Relaxed structures from a DFT study of a Ga vacancy near the interface of HfO2 on GaAs(110)

They can include metastable forms and reference structures, such as a clean host or a free molecule. Learned potentials proposed many of the starting structures, and made any amorphous part.

A periodic cell (As48Ga47H4Hf39O78, net moment 1 μB), relaxed in r2SCAN:
216
Lattice="11.3358 0 0 0 12.0234 0 -0.0142 0.5917 27.5038" pbc="T T T"
As 7.065 12.008 0.001
Ga 8.185 2.189 0.11
As 1.247 0.103 0.297
Ga 2.831 2.031 0.426
As 1.327 4.027 0.413
As 7.096 4.39 0.416
Ga 8.706 10.204 0.488
Ga 2.65 10.157 0.589
Ga 2.598 6.016 0.841
As 1.225 8.083 0.805
As 7.717 7.949 0.896
Ga 8.863 5.73 1.706
Ga 5.848 0.144 2.173
As 9.784 2.113 2.176
Ga 11.031 4.22 2.23
As 4.356 10.186 2.321
Ga 0.073 0.269 2.411
As 4.278 2.077 2.398
Ga 5.654 4.105 2.371
Ga 5.768 8.173 2.415
As 4.336 6.172 2.487
As 10.02 10.285 2.58
As 11.127 8.087 2.758
As 1.294 4.237 4.237
As 7.074 0.149 4.328
Ga 8.497 2.141 4.289
Ga 8.417 6.135 4.317
As 1.447 0.24 4.429
Ga 2.838 2.246 4.372
As 7.031 4.107 4.417
Ga 2.811 6.182 4.421
Ga 2.926 10.296 4.35
As 7.078 8.198 4.477
As 1.483 8.288 4.521
Ga 8.492 10.199 4.511
Ga 5.657 0.201 6.335
As 9.917 2.191 6.314
Ga 0.007 4.198 6.323
As 9.895 6.186 6.312
Ga 0.009 0.201 6.444
As 4.212 2.2 6.416
Ga 5.642 4.183 6.441
As 4.23 6.2 6.441
As 4.24 10.221 6.414
Ga 5.65 8.21 6.458
Ga 11.313 8.195 6.491
As 9.931 10.213 6.487
As 7.081 0.187 8.338
Ga 8.5 2.197 8.329
As 1.427 4.202 8.33
Ga 2.822 2.183 8.442
As 7.072 4.197 8.424
Ga 8.493 6.204 8.372
As 7.073 8.214 8.448
Ga 2.811 10.223 8.428
As 1.392 0.194 8.48
Ga 2.845 6.197 8.471
As 1.422 8.189 8.47
Ga 8.51 10.209 8.487
As 9.953 2.216 10.314
Ga 0.043 4.212 10.331
Ga 5.653 12.206 10.326
Ga 5.621 4.192 10.43
As 9.908 6.186 10.389
Ga 5.633 8.243 10.441
As 4.182 10.226 10.448
As 4.22 2.174 10.458
As 4.244 6.218 10.495
Ga 0.029 8.156 10.5
As 9.97 10.176 10.493
Ga 0.001 12.222 10.534
Ga 8.482 2.287 12.241
As 7.257 12.195 12.196
As 1.499 4.185 12.305
Ga 8.375 6.223 12.324
As 7.016 4.204 12.429
As 7.011 8.238 12.442
As 1.435 8.126 12.543
Ga 8.555 10.134 12.493
Ga 2.724 10.221 12.485
Ga 2.894 2.148 12.568
Ga 2.954 6.155 12.626
As 1.35 12.245 12.629
Ga 5.661 12.115 13.934
Ga 11.309 4.502 14.137
As 10.002 2.342 14.194
As 9.652 6.246 14.387
Ga 11.165 8.196 14.407
As 4.145 10.238 14.402
Ga 5.68 4.175 14.527
Ga 5.63 8.247 14.498
As 4.325 2.078 14.56
Ga 11.114 12.236 14.634
As 4.268 6.193 14.734
As 9.783 10.198 14.676
H 8.948 2.411 15.278
O 1.146 5.049 15.42
O 6.482 11.694 15.595
H 6.59 8.464 15.709
O 7.014 4.141 15.957
O 0.399 8.014 16.302
O 0.086 0.734 16.517
Hf 4.373 11.936 16.62
Hf 8.323 5.633 16.737
Hf 1.571 6.252 16.815
O 8.659 7.903 17.219
O 9.064 3.834 17.305
Hf 10.244 9.07 17.33
O 6.526 6.311 17.441
Hf 7.239 11.627 17.384
O 3.092 1.201 17.479
O 5.862 1.212 17.468
O 2.744 10.763 17.487
Hf 6.93 2.883 17.627
O 3.244 7.499 17.636
O 8.538 1.325 17.697
Hf 10.396 2.349 17.658
O 2.895 4.926 17.715
O 5.383 10.522 17.771
O 8.985 10.668 17.815
O 5.1 3.798 17.868
O 0.236 5.537 18.04
Hf 4.641 5.955 18.043
Hf 1.303 12.203 18.067
O 1.09 2.475 18.213
Hf 3.22 3.029 18.394
Hf 3.719 9.303 18.484
O 8.72 5.964 18.748
O 0.079 10.43 18.67
Hf 7.422 7.579 18.949
O 10.649 7.947 19.047
O 10.819 0.943 19.139
O 5.284 7.766 19.25
O 7.255 11.798 19.493
Hf 10.557 5.942 19.639
Hf 9.331 11.705 19.607
O 7.163 3.23 19.671
O 10.424 3.466 19.678
O 2.171 9.083 19.864
O 7.709 9.285 19.898
O 1.943 0.68 20
O 4.925 5.237 20.005
O 4.356 2.149 20.058
O 2.269 3.748 20.065
O 4.223 10.372 20.232
Hf 0.728 2.416 20.45
Hf 0.181 9.165 20.37
Hf 6.294 10.486 20.669
O 7.256 6.826 20.847
Hf 8.785 3.398 20.944
O 8.941 1.257 20.985
Hf 5.541 3.457 20.99
O 0.689 6.387 21.034
O 10.145 10.61 21.086
O 9.421 5.289 21.226
Hf 3.501 0.6 21.264
Hf 5.273 6.789 21.312
O 3.301 7.077 21.45
Hf 2.278 5.169 21.565
O 5.439 12.12 21.629
O 10.066 8.042 21.672
Hf 3.147 9.169 21.745
O 5.318 8.825 21.896
O 0.176 1.29 22.103
O 0.899 3.701 22.12
O 7.229 4.346 22.131
O 1.162 8.928 22.23
O 4.133 4.31 22.277
O 7.542 10.852 22.36
O 2.918 1.878 22.608
Hf 8.205 6.256 22.593
O 3.083 11.061 22.607
O 5.939 2.329 22.743
Hf 9.216 9.57 22.74
Hf 9.68 0.897 22.879
O 9.33 2.995 22.87
Hf 0.22 7.247 23.059
O 5.879 6.513 23.237
O 1.797 5.885 23.382
O 7.768 8.262 23.351
Hf 6.266 12.276 23.426
O 10.019 6.048 23.608
Hf 0.945 2.438 23.773
O 10.045 11.138 23.801
Hf 5.836 8.658 23.944
O 3.574 8.765 23.929
Hf 4.251 3.076 23.999
Hf 7.617 3.179 24.046
O 7.922 1.131 24.063
O 10.293 8.604 24.167
O 5.53 10.611 24.316
O 4.608 0.985 24.529
O 7.832 5.331 24.495
O 10.718 1.441 24.63
Hf 3.415 11.436 24.591
O 1.719 12.466 24.696
O 2.444 3.247 24.837
O 0.201 4.223 24.9
O 4.039 5.083 24.867
O 5.945 3.557 25.065
O 0.951 7.309 25.142
Hf 2.044 5.276 25.308
Hf 5.872 5.709 25.258
Hf 9.82 5.09 25.391
O 1 9.882 25.37
Hf 11.295 11.642 25.408
O 5.735 7.654 25.616
Hf 2.596 8.556 25.626
O 8.801 3.343 25.807
Hf 10.738 8.501 26.087
O 3.42 10.319 26.334
O 9.915 6.733 26.496
O 3.099 6.832 26.494
O 10.011 10.395 26.596
H 3.87 2.61 26.773
H 7.09 8.136 27.089

A periodic cell (As48Ga47H4Hf39O78, charge -3), relaxed in r2SCAN:
216
Lattice="11.3358 0 0 0 12.0234 0 -0.0142 0.5917 27.5038" pbc="T T T"
As 7.041 0.113 -0.002
Ga 8.188 2.267 0.191
As 1.232 0.106 0.32
As 6.888 4.383 0.296
Ga 2.788 2.063 0.432
As 1.287 4.071 0.434
As 7.347 8.341 0.649
Ga 2.627 10.123 0.602
Ga 8.718 10.425 0.637
Ga 8.524 6.157 0.737
Ga 2.58 6.084 0.817
As 1.243 8.1 0.766
Ga 5.807 0.184 2.192
As 9.821 2.195 2.199
Ga 11.233 0.144 2.398
As 4.268 2.131 2.408
Ga 5.621 4.194 2.417
Ga 11.174 4.213 2.445
As 4.283 10.241 2.395
As 4.291 6.225 2.516
As 10.108 6.396 2.51
Ga 5.699 8.249 2.489
As 10.146 10.02 2.519
As 1.29 8.203 4.249
As 7.087 0.159 4.324
Ga 8.482 2.17 4.274
Ga 8.581 10.234 4.348
As 1.42 0.196 4.388
Ga 2.857 2.172 4.42
As 1.446 4.191 4.359
As 7.089 4.186 4.396
Ga 8.551 6.178 4.357
Ga 2.775 10.13 4.405
Ga 2.773 6.306 4.488
As 7.135 8.213 4.468
Ga 5.682 0.169 6.327
As 9.928 2.191 6.312
Ga 0.02 4.202 6.342
Ga 0.011 0.181 6.398
As 4.272 2.178 6.437
Ga 5.681 4.19 6.403
As 9.944 6.212 6.409
Ga 0.101 8.203 6.357
Ga 5.687 8.214 6.426
As 4.249 10.208 6.401
As 9.953 10.186 6.429
As 4.279 6.197 6.456
Ga 8.52 2.189 8.318
As 7.121 12.187 8.338
Ga 2.849 2.173 8.431
As 1.461 4.2 8.352
As 7.098 4.191 8.424
Ga 8.534 6.197 8.4
As 7.107 8.21 8.445
Ga 2.845 10.207 8.412
Ga 8.567 10.191 8.434
As 1.415 0.184 8.458
Ga 2.877 6.21 8.461
As 1.441 8.189 8.457
As 9.985 2.207 10.317
Ga 0.077 4.206 10.338
Ga 5.689 12.193 10.314
Ga 5.647 4.185 10.414
As 9.941 6.181 10.428
Ga 5.668 8.239 10.425
As 4.249 2.161 10.462
As 4.271 6.214 10.509
Ga 0.076 8.15 10.486
As 4.21 10.22 10.452
As 10.005 10.164 10.483
Ga 0.038 12.21 10.508
Ga 8.514 2.277 12.237
As 7.284 12.187 12.204
As 1.533 4.177 12.323
Ga 8.406 6.217 12.341
As 7.043 4.195 12.428
As 7.038 8.234 12.444
Ga 8.591 10.126 12.475
Ga 2.759 10.212 12.48
Ga 2.927 2.134 12.563
Ga 2.99 6.152 12.636
As 1.462 8.119 12.562
As 1.376 12.234 12.629
Ga 5.69 12.105 13.94
Ga 0.003 4.497 14.146
As 10.031 2.334 14.203
As 9.676 6.237 14.412
Ga 11.19 8.193 14.42
As 4.167 10.233 14.412
Ga 5.711 4.162 14.518
Ga 5.666 8.247 14.501
As 4.351 2.066 14.565
Ga 11.143 12.223 14.627
As 9.804 10.19 14.684
As 4.311 6.183 14.754
H 8.98 2.393 15.292
O 1.167 5.057 15.435
O 6.51 11.693 15.601
H 6.614 8.475 15.721
O 7.034 4.127 15.959
O 0.403 8.018 16.332
O 0.083 0.717 16.525
Hf 4.368 11.933 16.624
Hf 8.336 5.622 16.745
Hf 1.559 6.255 16.843
O 8.662 7.898 17.225
O 9.079 3.828 17.31
Hf 10.243 9.072 17.349
O 6.532 6.301 17.429
Hf 7.236 11.62 17.399
O 3.077 1.195 17.474
O 5.851 1.201 17.477
O 2.737 10.755 17.492
Hf 6.921 2.874 17.627
O 3.227 7.492 17.64
O 8.519 1.325 17.687
Hf 10.388 2.331 17.664
O 2.883 4.924 17.729
O 5.085 3.786 17.839
O 5.373 10.517 17.765
O 8.989 10.674 17.826
Hf 4.639 5.949 18.017
O 0.219 5.536 18.052
Hf 1.292 12.184 18.074
O 1.075 2.469 18.214
Hf 3.207 3.023 18.4
Hf 3.708 9.295 18.501
O 0.083 10.408 18.683
O 8.71 5.951 18.754
Hf 7.412 7.57 18.947
O 10.802 0.924 19.142
O 10.616 7.939 19.072
O 5.279 7.764 19.224
O 7.242 11.793 19.502
Hf 9.315 11.69 19.643
O 7.16 3.227 19.661
O 10.413 3.46 19.688
Hf 10.543 5.932 19.662
O 2.159 9.072 19.878
O 7.7 9.286 19.87
O 1.934 0.679 19.989
O 4.351 2.15 20.032
O 4.948 5.236 19.969
O 2.251 3.751 20.066
O 4.225 10.351 20.226
Hf 0.169 9.136 20.402
Hf 0.719 2.412 20.461
Hf 6.29 10.47 20.685
O 7.248 6.833 20.844
O 8.926 1.25 20.986
Hf 8.773 3.401 20.958
Hf 5.534 3.453 20.985
O 0.673 6.404 21.031
O 10.141 10.589 21.103
O 9.405 5.292 21.243
Hf 3.492 0.601 21.255
Hf 5.257 6.772 21.3
O 3.289 7.062 21.453
Hf 2.242 5.175 21.581
O 5.42 12.095 21.626
O 10.047 8.04 21.72
Hf 3.134 9.163 21.782
O 5.302 8.81 21.886
O 0.151 1.283 22.095
O 0.861 3.705 22.115
O 7.218 4.343 22.131
O 4.113 4.309 22.231
O 1.146 8.906 22.246
O 7.549 10.864 22.343
O 3.027 11.072 22.547
O 2.879 1.902 22.552
Hf 8.172 6.275 22.616
O 5.91 2.315 22.697
Hf 9.204 9.563 22.796
Hf 9.658 0.883 22.894
O 9.319 2.989 22.866
Hf 0.199 7.265 23.135
O 5.871 6.498 23.202
O 1.766 5.885 23.394
O 7.729 8.272 23.36
Hf 6.242 12.28 23.428
O 9.986 6.051 23.638
Hf 0.919 2.427 23.773
O 10.021 11.145 23.817
Hf 4.219 3.043 23.963
Hf 5.757 8.643 23.953
O 3.539 8.865 23.958
O 7.901 1.142 24.059
Hf 7.626 3.191 24.069
O 10.275 8.604 24.228
O 5.553 10.605 24.308
O 4.555 0.944 24.465
O 7.803 5.339 24.51
O 10.695 1.448 24.626
Hf 3.371 11.352 24.568
O 1.717 12.474 24.647
O 2.418 3.221 24.823
O 4.016 5.024 24.784
O 0.173 4.221 24.898
O 5.918 3.507 25.018
O 0.896 7.277 25.188
Hf 2.041 5.259 25.326
Hf 5.813 5.668 25.264
O 0.985 9.909 25.296
Hf 9.822 5.105 25.425
Hf 11.312 11.666 25.444
O 5.685 7.607 25.589
O 8.812 3.383 25.798
Hf 2.525 8.543 25.807
Hf 10.745 8.593 26.187
O 3.456 10.341 26.317
O 3.148 6.735 26.406
O 9.74 6.8 26.575
O 10.031 10.452 26.607
H 3.842 2.647 26.782
H 6.406 8.977 26.978

A periodic cell (As48Ga47H4Hf39O78, charge -2, net moment 1 μB), relaxed in r2SCAN:
216
Lattice="11.3358 0 0 0 12.0234 0 -0.0142 0.5917 27.5038" pbc="T T T"
As 7.108 0.07 0.043
Ga 8.209 2.252 0.158
As 1.258 0.103 0.312
As 6.896 4.362 0.292
Ga 2.816 2.06 0.433
As 1.311 4.059 0.44
Ga 2.639 10.11 0.594
Ga 8.775 10.328 0.591
Ga 8.548 6.113 0.728
As 7.37 8.296 0.656
Ga 2.585 6.081 0.805
As 1.24 8.101 0.774
Ga 5.833 0.172 2.2
As 9.83 2.185 2.201
Ga 11.331 0.193 2.409
As 4.293 2.126 2.412
Ga 5.638 4.188 2.411
Ga 11.203 4.194 2.441
As 4.297 10.243 2.387
As 4.302 6.231 2.498
As 10.114 6.372 2.51
Ga 5.71 8.253 2.49
As 10.134 10.124 2.588
As 7.11 0.158 4.329
Ga 8.504 2.17 4.281
As 1.281 8.272 4.269
As 1.451 0.229 4.416
Ga 2.894 2.198 4.427
As 1.45 4.199 4.362
As 7.091 4.182 4.396
Ga 8.565 6.163 4.362
Ga 2.758 6.309 4.436
Ga 2.805 10.172 4.404
Ga 8.572 10.2 4.439
As 7.136 8.193 4.474
Ga 5.699 0.177 6.337
As 9.933 2.206 6.319
Ga 0.018 0.2 6.416
As 4.286 2.19 6.444
Ga 0.03 4.213 6.354
Ga 5.675 4.208 6.397
As 4.25 6.222 6.429
As 9.948 6.219 6.414
Ga 0.09 8.216 6.384
Ga 5.685 8.218 6.434
As 4.258 10.219 6.406
As 9.96 10.203 6.475
Ga 8.514 2.206 8.321
As 7.12 12.201 8.35
Ga 2.857 2.181 8.441
As 1.466 4.205 8.356
As 7.089 4.211 8.418
Ga 8.534 6.209 8.407
As 7.102 8.218 8.449
Ga 2.848 10.218 8.419
As 1.419 0.195 8.465
Ga 2.877 6.216 8.46
As 1.446 8.2 8.46
Ga 8.555 10.202 8.469
As 9.979 2.219 10.313
Ga 0.076 4.214 10.342
Ga 5.685 12.204 10.326
Ga 5.644 4.196 10.417
As 9.94 6.189 10.428
Ga 5.663 8.247 10.432
As 4.249 2.172 10.468
As 4.268 6.223 10.504
Ga 0.07 8.159 10.49
As 4.208 10.23 10.456
As 10.003 10.174 10.495
Ga 0.034 12.222 10.515
Ga 8.509 2.287 12.237
As 7.282 12.195 12.207
As 1.529 4.184 12.322
Ga 8.403 6.226 12.341
As 7.041 4.205 12.426
As 7.035 8.242 12.446
Ga 8.586 10.134 12.487
Ga 2.75 10.221 12.482
Ga 2.922 2.144 12.57
Ga 2.983 6.159 12.633
As 1.459 8.126 12.557
As 1.373 12.245 12.629
Ga 5.685 12.115 13.941
Ga -0.003 4.503 14.144
As 10.026 2.341 14.199
As 9.674 6.245 14.408
Ga 11.187 8.199 14.418
As 4.164 10.24 14.408
Ga 5.706 4.17 14.518
Ga 5.659 8.253 14.501
As 4.347 2.075 14.568
Ga 11.136 12.229 14.626
As 4.305 6.191 14.747
As 9.801 10.195 14.685
H 8.971 2.401 15.283
O 1.165 5.06 15.43
O 6.501 11.694 15.601
H 6.608 8.478 15.72
O 7.032 4.131 15.956
O 0.405 8.021 16.326
O 0.085 0.721 16.52
Hf 4.373 11.932 16.625
Hf 8.336 5.624 16.741
Hf 1.564 6.256 16.837
O 8.664 7.898 17.222
O 9.08 3.83 17.306
Hf 10.245 9.07 17.348
O 6.532 6.304 17.43
Hf 7.242 11.623 17.395
O 3.08 1.194 17.474
O 5.853 1.203 17.477
O 2.738 10.754 17.491
Hf 6.924 2.876 17.623
O 3.234 7.492 17.639
O 8.522 1.326 17.677
Hf 10.39 2.333 17.658
O 2.888 4.923 17.72
O 5.09 3.788 17.844
O 5.376 10.518 17.77
O 8.992 10.673 17.823
O 0.227 5.537 18.05
Hf 4.641 5.948 18.02
Hf 1.295 12.187 18.07
O 1.079 2.468 18.212
Hf 3.21 3.024 18.395
Hf 3.711 9.297 18.497
O 0.08 10.411 18.687
O 8.714 5.952 18.751
Hf 7.418 7.571 18.943
O 10.804 0.926 19.137
O 10.622 7.938 19.07
O 5.283 7.764 19.23
O 7.252 11.794 19.498
Hf 9.325 11.684 19.637
O 7.164 3.225 19.658
O 10.418 3.46 19.683
Hf 10.548 5.93 19.657
O 2.162 9.07 19.878
O 7.707 9.285 19.872
O 1.936 0.677 19.988
O 4.352 2.147 20.034
O 4.943 5.235 19.975
O 2.254 3.75 20.062
O 4.224 10.355 20.226
Hf 0.172 9.138 20.398
Hf 0.722 2.409 20.455
Hf 6.293 10.472 20.673
O 7.254 6.831 20.841
O 8.934 1.247 20.986
Hf 8.778 3.395 20.95
Hf 5.536 3.452 20.979
O 0.676 6.397 21.035
O 10.145 10.589 21.107
Hf 3.496 0.593 21.249
O 9.41 5.286 21.239
Hf 5.263 6.78 21.292
O 3.294 7.06 21.459
Hf 2.252 5.169 21.576
O 5.428 12.098 21.621
O 10.049 8.034 21.717
Hf 3.136 9.161 21.776
O 5.304 8.814 21.887
O 0.16 1.277 22.093
O 0.875 3.696 22.116
O 7.222 4.339 22.126
O 4.115 4.292 22.235
O 1.149 8.906 22.247
O 7.553 10.859 22.341
O 2.89 1.886 22.564
Hf 8.181 6.269 22.606
O 3.039 11.067 22.551
O 5.927 2.313 22.702
Hf 9.206 9.559 22.79
Hf 9.667 0.882 22.89
O 9.324 2.985 22.865
Hf 0.205 7.257 23.121
O 5.874 6.495 23.199
O 1.773 5.88 23.392
O 7.735 8.266 23.358
Hf 6.255 12.272 23.42
O 9.994 6.043 23.632
Hf 0.935 2.417 23.767
O 10.027 11.139 23.822
Hf 5.769 8.64 23.949
Hf 4.225 3.035 23.963
Hf 7.614 3.183 24.044
O 3.544 8.863 23.963
O 7.909 1.135 24.061
O 10.274 8.595 24.226
O 5.563 10.601 24.311
O 4.575 0.94 24.473
O 7.809 5.325 24.5
O 10.709 1.441 24.624
Hf 3.394 11.349 24.565
O 1.727 12.456 24.657
O 2.428 3.211 24.833
O 4.018 5.024 24.782
O 0.182 4.211 24.899
O 5.922 3.506 25.023
Hf 5.819 5.666 25.244
O 0.9 7.267 25.187
Hf 2.046 5.251 25.317
O 0.984 9.892 25.302
Hf 9.824 5.085 25.407
Hf 11.32 11.656 25.429
O 5.693 7.604 25.589
O 8.812 3.367 25.797
Hf 2.536 8.541 25.789
Hf 10.757 8.561 26.17
O 3.461 10.336 26.318
O 3.146 6.736 26.409
O 9.754 6.77 26.575
O 10.04 10.431 26.618
H 3.871 2.639 26.788
H 6.461 8.958 26.963

A periodic cell (As48Ga47H4Hf39O78, charge -1), relaxed in r2SCAN:
216
Lattice="11.3358 0 0 0 12.0234 0 -0.0142 0.5917 27.5038" pbc="T T T"
As 7.171 0.024 0.098
Ga 8.216 2.235 0.14
As 1.26 0.09 0.316
As 6.897 4.342 0.291
Ga 2.825 2.035 0.432
As 1.33 4.037 0.449
Ga 2.638 10.092 0.585
Ga 8.836 10.254 0.618
Ga 8.563 6.077 0.723
As 7.388 8.262 0.672
Ga 2.588 6.066 0.788
As 1.243 8.088 0.793
Ga 5.848 0.159 2.208
As 9.828 2.165 2.205
Ga 0.025 0.184 2.418
As 4.299 2.117 2.417
Ga 5.645 4.172 2.403
Ga 11.215 4.161 2.43
As 4.302 10.242 2.377
As 4.304 6.231 2.482
As 10.118 6.341 2.517
Ga 5.714 8.251 2.491
As 10.185 10.104 2.659
As 7.115 0.161 4.336
Ga 8.509 2.169 4.284
As 1.271 8.327 4.291
As 1.452 0.261 4.432
Ga 2.909 2.212 4.431
As 1.436 4.201 4.364
As 7.08 4.184 4.396
Ga 8.562 6.157 4.362
Ga 2.743 6.291 4.386
Ga 2.817 10.221 4.387
As 7.132 8.191 4.478
Ga 8.575 10.187 4.467
Ga 5.694 0.182 6.34
As 9.921 2.22 6.324
Ga 0.012 0.213 6.43
Ga 0.021 4.224 6.362
Ga 5.657 4.219 6.387
As 4.212 6.247 6.409
As 9.932 6.226 6.416
Ga 0.047 8.234 6.4
Ga 5.672 8.224 6.431
As 4.243 10.227 6.406
As 4.279 2.202 6.452
As 9.936 10.227 6.508
Ga 8.49 2.22 8.32
As 7.094 0.193 8.359
As 1.451 4.214 8.358
As 7.062 4.232 8.412
Ga 8.514 6.223 8.41
Ga 2.832 10.232 8.423
As 1.404 0.209 8.474
Ga 2.845 2.192 8.45
Ga 2.856 6.223 8.454
As 1.431 8.214 8.455
As 7.078 8.23 8.451
Ga 8.526 10.217 8.495
As 9.953 2.232 10.31
Ga 0.055 4.223 10.343
Ga 5.66 12.217 10.338
Ga 5.622 4.207 10.418
As 9.918 6.199 10.425
Ga 5.639 8.257 10.436
As 4.229 2.185 10.475
As 4.244 6.236 10.496
Ga 0.044 8.171 10.488
As 4.187 10.241 10.459
As 9.979 10.187 10.506
Ga 0.011 12.234 10.522
Ga 8.485 2.297 12.237
As 7.26 12.205 12.211
As 1.505 4.192 12.319
Ga 8.38 6.235 12.342
As 7.018 4.216 12.424
As 7.012 8.25 12.446
As 1.435 8.136 12.549
Ga 8.561 10.142 12.499
Ga 2.722 10.23 12.484
Ga 2.9 2.155 12.578
Ga 2.956 6.167 12.628
As 1.348 12.256 12.631
Ga 5.659 12.125 13.944
Ga 11.309 4.507 14.143
As 10.002 2.347 14.194
As 9.653 6.249 14.404
Ga 11.164 8.203 14.417
As 4.14 10.247 14.403
Ga 5.683 4.178 14.52
Ga 5.631 8.258 14.499
As 4.323 2.086 14.573
Ga 11.11 12.235 14.63
As 4.276 6.199 14.736
As 9.779 10.199 14.687
H 8.944 2.418 15.273
O 1.145 5.06 15.424
O 6.473 11.69 15.603
H 6.583 8.483 15.716
O 7.012 4.135 15.952
O 0.391 8.02 16.319
O 0.07 0.72 16.515
Hf 4.362 11.924 16.631
Hf 8.32 5.623 16.74
Hf 1.555 6.253 16.832
O 8.652 7.893 17.22
O 9.063 3.827 17.302
O 6.518 6.303 17.432
Hf 10.235 9.063 17.351
Hf 7.235 11.625 17.391
O 3.068 1.188 17.474
O 5.841 1.201 17.478
O 2.724 10.748 17.493
Hf 6.913 2.874 17.619
O 3.225 7.487 17.643
O 8.509 1.324 17.664
Hf 10.376 2.33 17.657
O 2.879 4.917 17.711
O 5.364 10.513 17.776
O 8.982 10.668 17.819
O 5.081 3.787 17.851
O 0.22 5.533 18.047
Hf 4.63 5.942 18.027
Hf 1.282 12.185 18.068
O 1.067 2.459 18.211
Hf 3.198 3.019 18.39
Hf 3.699 9.292 18.498
O 8.704 5.948 18.75
O 0.064 10.406 18.694
Hf 7.411 7.568 18.944
O 10.789 0.92 19.134
O 10.612 7.932 19.071
O 5.274 7.761 19.239
O 7.246 11.788 19.494
Hf 9.319 11.669 19.638
O 7.156 3.216 19.657
O 10.407 3.452 19.68
Hf 10.539 5.922 19.653
O 2.151 9.062 19.882
O 7.705 9.281 19.875
O 1.923 0.668 19.988
O 4.339 2.139 20.036
O 4.926 5.23 19.982
O 2.241 3.744 20.057
O 4.21 10.353 20.229
Hf 0.163 9.131 20.4
Hf 0.712 2.4 20.452
Hf 6.283 10.466 20.665
O 7.248 6.824 20.842
Hf 8.77 3.382 20.948
O 8.928 1.236 20.989
Hf 5.526 3.444 20.974
O 0.666 6.386 21.039
O 10.138 10.58 21.115
Hf 3.488 0.578 21.244
O 9.402 5.274 21.237
Hf 5.257 6.781 21.29
O 3.286 7.052 21.466
Hf 2.248 5.158 21.572
O 5.423 12.094 21.616
O 10.04 8.023 21.72
Hf 3.126 9.152 21.775
O 5.296 8.811 21.891
O 0.154 1.265 22.095
O 0.875 3.682 22.119
O 7.213 4.33 22.124
O 4.103 4.272 22.237
O 1.14 8.898 22.252
O 7.546 10.848 22.339
O 2.887 1.864 22.573
Hf 8.177 6.257 22.601
O 3.039 11.056 22.558
O 5.928 2.305 22.705
Hf 9.198 9.55 22.79
Hf 9.662 0.872 22.891
O 9.316 2.974 22.867
Hf 0.2 7.243 23.114
O 5.865 6.487 23.201
O 1.765 5.868 23.391
O 7.73 8.255 23.359
Hf 6.255 12.26 23.413
O 9.99 6.03 23.629
Hf 0.938 2.399 23.765
O 10.021 11.126 23.831
Hf 5.771 8.632 23.949
Hf 4.22 3.021 23.962
Hf 7.596 3.171 24.029
O 3.541 8.853 23.97
O 7.903 1.124 24.066
O 10.263 8.579 24.232
O 5.562 10.592 24.316
O 4.581 0.93 24.481
O 7.804 5.308 24.495
O 10.711 1.427 24.627
Hf 3.403 11.341 24.565
O 1.724 12.433 24.668
O 2.426 3.193 24.842
O 4.011 5.014 24.774
O 0.18 4.196 24.905
O 5.914 3.498 25.028
Hf 5.811 5.66 25.228
O 0.898 7.252 25.191
Hf 2.041 5.235 25.308
O 0.978 9.867 25.314
Hf 9.816 5.064 25.395
Hf 11.318 11.64 25.423
O 5.693 7.597 25.593
O 8.803 3.349 25.802
Hf 2.541 8.529 25.778
Hf 10.763 8.532 26.162
O 3.456 10.324 26.322
O 3.144 6.721 26.407
O 9.759 6.738 26.582
O 10.052 10.405 26.639
H 3.884 2.606 26.795
H 6.516 8.951 26.953
